Calculated properties

## product complex for the gas-phase ligand-exchange reaction TiCl4 + AlI3 → TiCl3I + AlClI2, singlet
ωB97X-D3(BJ) results
Al–Cl distance (bond formed in the reaction): 2.22 Å
Al–Cl Mayer BO (bond made in the reaction): 0.74

## gaseous AlCl2(OtBu)⁻, doublet, anion of: (tert-butoxo)dichloroaluminium
ωB97X-D3(BJ) results
Al–Cl interatomic distance (central atom to ligand): 2.221 Å
distance between the aluminum and oxygen atoms: 1.738 Å
θ(Cl–Al–Cl): 105 degrees
Cl–Al–O valence angle: 110 degrees

## gaseous AlCl(NEtMe)⁻, singlet, anion of: chloro(ethylmethylamido)aluminium
ωB97X-D3(BJ) results
distance between the aluminum and chlorine atoms: 2.311 Å
distance between the aluminum and nitrogen atoms: 1.864 Å
Cl–Al–N valence angle: 98 degrees

## the product complex of the gas-phase ligand exchange Ti(CH3)Cl3 + AlH3 → TiH(CH3)Cl2 + AlH2Cl, singlet
ωB97X-D3(BJ) results
Al–Cl distance (bond formed in the reaction): 2.10 Å
Al–Cl Mayer BO (bond made in the reaction): 1.16

## the gas-phase protolysis AlCl3 + HCOOH → Al(HCOO)Cl2 + HCl
ωB97X-D3(BJ) results
Al–Cl bond distance (reacting bond, first reactant): 2.07 Å
MBO(Al–Cl) for the reacting bond in the first reactant: 1.27
Al partial charge in the first reactant (Hirshfeld scheme): 0.54 e
r(H-O) for the reacting bond of reactant 2: 0.97 Å
Mayer bond order of the second reactant's reacting hydrogen–oxygen bond: 0.95

## gaseous AlClBr2⁻, doublet, anion of: dibromochloroaluminium
ωB97X-D3(BJ) results
distance between the aluminum and chlorine atoms: 2.184 Å
Al–Br interatomic distance (central atom to ligand): 2.359 Å
θ(Br–Al–Br): 107 degrees
minimum bond angle θ(Br–Al–Cl): 107 degrees
largest angle subtended at Al by Br and Cl: 108 degrees

## vapor-phase ligand metathesis of Al(CH3)2Cl with Zn(C2H5)2 giving Al(C2H5)(CH3)2 and Zn(C2H5)Cl
ωB97X-D3(BJ) results
Al–Cl bond distance (reacting bond, first reactant): 2.11 Å
MBO(Al–Cl) for the reacting bond in the first reactant: 1.14
Al partial charge in the first reactant (Hirshfeld scheme): 0.58 e
r(Zn-C) for the reacting bond of reactant 2: 1.96 Å
Mayer bond order of the second reactant's reacting zinc–carbon bond: 0.97
net atomic charge of Zn in the second reactant from Hirshfeld analysis: 0.48 e

## an intermediate of the gas-phase ligand exchange MoCl4 + Al(CH3)3 → Mo(CH3)Cl3 + Al(CH3)2Cl, triplet, with both the old and the new bonds
ωB97X-V results
Al–Cl distance (bond formed in the reaction): 2.20 Å
Al–Cl Mayer BO (bond made in the reaction): 0.78

## pre-reaction complex of the gas-phase ligand exchange SiHCl3 + AlI3 → SiHCl2I + AlClI2, singlet
ωB97X-D3(BJ) results
Al–Cl distance (bond formed in the reaction): 2.48 Å
Al–Cl Mayer BO (bond made in the reaction): 0.42

## gaseous AlCl2(OH2)⁺, singlet, cation of: aquadichloroaluminium
ωB97X-D3(BJ) results
Al–Cl interatomic distance (central atom to ligand): 2.022 Å
distance between the aluminum and oxygen atoms: 1.851 Å
θ(Cl–Al–Cl): 144 degrees
Cl–Al–O valence angle: 108 degrees

## intermediate in the gas-phase ligand-exchange reaction ZrCl4 + AlH3 → ZrHCl3 + AlH2Cl, singlet, with both the old and the new bonds
ωB97X-D3(BJ) results
Al–Cl distance (bond formed in the reaction): 2.20 Å
Al–Cl Mayer BO (bond made in the reaction): 0.85

## gaseous AlHCl2
PBE0-D3(BJ) results
d(Al-Cl), central atom to ligand: 2.081 Å
d(Al-H), central atom to ligand: 1.561 Å
Knizia IAO charge on the central Al atom: 0.96 e
Q_Bader(Al), central atom: 2.33 e

## pre-reactive complex for the protonolysis reaction AlCl3 + HI → AlCl2I + HCl in the gas phase, singlet
ωB97X-D3(BJ) results
Al–Cl distance (bond broken in the reaction): 2.09 Å
bond order (Mayer) of the Al–Cl bond broken on going from reactants to products: 1.20
H–I distance (bond broken in the reaction): 1.61 Å
bond order (Mayer) of the H–I bond broken on going from reactants to products: 0.96
Al–I distance (bond formed in the reaction): 2.77 Å
Al–I Mayer BO (bond made in the reaction): 0.46

## gas-phase protolysis Al(CH3CH(CH3)O)(CH3)2 + HCl → Al(CH3CH(CH3)O)(CH3)Cl + CH4
ωB97X-D3(BJ) results
r(Al–Cl) for the bond formed in the first product: 2.11 Å
Mayer bond order between the newly bonded Al and Cl atoms in the first product: 1.14
first product's Hirshfeld charge on aluminum: 0.60 e
d(H–C) of the new bond in the second product: 1.10 Å
Mayer bond order between the newly bonded H and C atoms in the second product: 1.00

## gaseous Al(hfac)Cl2, hfac: hexafluoroacetylacetonate
PBE0-D3(BJ) results
d(Al-Cl), central atom to ligand: 2.084 Å
d(Al-O), central atom to ligand: 1.824 Å
Knizia IAO charge on the central Al atom: 1.17 e
Q_Bader(Al), central atom: 2.49 e

## gaseous AlCl(OH), name: chloro(hydroxo)aluminium
ωB97X-D3(BJ) results
distance between the aluminum and chlorine atoms: 2.103 Å
distance between the aluminum and oxygen atoms: 1.698 Å
Cl–Al–O valence angle: 117 degrees

## gaseous AlCl2(NSi2H6), NSi2H6: disilylamido
PBE0-D3(BJ) results
r(Al-Cl) between the central atom and the ligand: 2.080 Å
r(Al-N) between the central atom and the ligand: 1.767 Å
IAO net atomic charge on the central aluminum atom: 1.10 e
net atomic charge of the central aluminum atom by Bader partitioning: 2.42 e

## intermediate in the gas-phase ligand-exchange reaction AlCl3 + Al(C2H5)3 → Al(C2H5)Cl2 + Al(C2H5)2Cl, singlet, with both the old and the new bonds
ωB97X-D3(BJ) results
Al–Cl distance (bond formed in the reaction): 2.29 Å
Al–Cl Mayer BO (bond made in the reaction): 0.61

## pre-reaction complex for the gas-phase abstraction reaction Al(CH3)2Cl + CH3 → Al(CH3)2 + CH3Cl, doublet
ωB97X-D3(BJ) results
Al–Cl distance (bond broken in the reaction): 2.13 Å
bond order (Mayer) of the Al–Cl bond broken on going from reactants to products: 1.09
C–Cl distance (bond formed in the reaction): 3.39 Å
C–Cl Mayer BO (bond made in the reaction): 0.00

## the transition state of the gas-phase protolysis AlCl3 + HCOOH → Al(HCOO)Cl2 + HCl, singlet path
ωB97X-D3(BJ) results
r_Al–Cl (breaking bond): 2.50 Å
MBO(Al–Cl) for the breaking bond: 0.43
r_H–O (breaking bond): 2.20 Å
MBO(H–O) for the breaking bond: 0.00
Al-O distance (forming bond): 1.81 Å
Mayer bond order of the developing aluminum–oxygen bond: 1.09

## vapor-phase ligand metathesis of Al(CH3)2Cl with SiH2Cl2 giving Al(CH3)Cl2 and SiH2ClCH3
ωB97X-D3(BJ) results
r(Al–Cl) for the bond formed in the first product: 2.09 Å
Mayer bond order between the newly bonded Al and Cl atoms in the first product: 1.21
first product's Hirshfeld charge on aluminum: 0.56 e
d(Si–C) of the new bond in the second product: 1.86 Å
Mayer bond order between the newly bonded Si and C atoms in the second product: 1.13
Hirshfeld charge of the silicon atom in the second product: 0.35 e

## product complex for the gas-phase ligand-exchange reaction WCl6 + AlH(CH3)2 → WHCl5 + Al(CH3)2Cl, singlet
ωB97X-D3(BJ) results
Al–Cl distance (bond formed in the reaction): 2.18 Å
Al–Cl Mayer BO (bond made in the reaction): 0.91

## intermediate in the gas-phase ligand-exchange reaction Ti(CH3)Cl3 + AlH3 → TiH(CH3)Cl2 + AlH2Cl, singlet, with both the old and the new bonds
ωB97X-D3(BJ) results
Al–Cl distance (bond formed in the reaction): 2.24 Å
Al–Cl Mayer BO (bond made in the reaction): 0.70

## intermediate in the gas-phase ligand-exchange reaction RhCl(CO)2 + Al(C2H5)3 → Rh(C2H5)(CO)2 + Al(C2H5)2Cl, singlet, with both the old and the new bonds
ωB97X-D3(BJ) results
Al–Cl distance (bond formed in the reaction): 2.29 Å
Al–Cl Mayer BO (bond made in the reaction): 0.62

## intermediate in the gas-phase ligand-exchange reaction WO2Cl2 + AlI3 → WO2ClI + AlClI2, singlet, with both the old and the new bonds
ωB97X-D3(BJ) results
Al–Cl distance (bond formed in the reaction): 2.21 Å
Al–Cl Mayer BO (bond made in the reaction): 0.81

## product complex for the gas-phase ligand-exchange reaction WCl6 + Al(C2H5)3 → W(C2H5)Cl5 + Al(C2H5)2Cl, singlet
ωB97X-D3(BJ) results
Al–Cl distance (bond formed in the reaction): 2.16 Å
Al–Cl Mayer BO (bond made in the reaction): 0.99

## gaseous AlCl2(OMe)⁺, doublet, cation of: dichloro(methoxo)aluminium
ωB97X-D3(BJ) results
Al–Cl interatomic distance (central atom to ligand): 2.024 Å
distance between the aluminum and oxygen atoms: 1.835 Å
θ(Cl–Al–Cl): 142 degrees
Cl–Al–O valence angle: 109 degrees

## reactant complex of the gas-phase ligand exchange AlCl3 + Al(N(CH3)2)3 → Al(N(CH3)2)Cl2 + Al(N(CH3)2)2Cl, singlet
ωB97X-D3(BJ) results
Al–Cl distance (bond broken in the reaction): 2.12 Å
bond order (Mayer) of the Al–Cl bond broken on going from reactants to products: 1.04
Al–N distance (bond broken in the reaction): 1.81 Å
bond order (Mayer) of the Al–N bond broken on going from reactants to products: 0.98
Al–N distance (bond formed in the reaction): 3.33 Å
Al–N Mayer BO (bond made in the reaction): 0.04

## WCl6 + Al(C2H5)3 → W(C2H5)Cl5 + Al(C2H5)2Cl TS (ligand exchange, gas phase), singlet path
ωB97X-D3(BJ) results
Al-Cl distance (forming bond): 2.30 Å
Mayer bond order of the developing aluminum–chlorine bond: 0.51

## gaseous [AlCl2(NEt2)]2
PBE0-D3(BJ) results
r(Al-Cl) between the central atom and the ligand: 2.110 Å
r(Al-N) between the central atom and the ligand: 1.944 Å
IAO net atomic charge on the central aluminum atom: 1.00 e
net atomic charge of the central aluminum atom by Bader partitioning: 2.44 e
r(M···M) between the two central atoms: 2.723 Å

## pre-reaction complex of the gas-phase ligand exchange SnCl4 + AlI3 → SnCl3I + AlClI2, singlet
ωB97X-D3(BJ) results
Al–Cl distance (bond formed in the reaction): 2.27 Å
Al–Cl Mayer BO (bond made in the reaction): 0.69

## the transition state of the gas-phase ligand exchange RhCl(CO)2 + AlH3 → RhH(CO)2 + AlH2Cl, singlet path, step 2 of 2
ωB97X-D3(BJ) results
Al–Cl distance (bond formed in the reaction): 2.20 Å
Al–Cl Mayer BO (bond made in the reaction): 0.84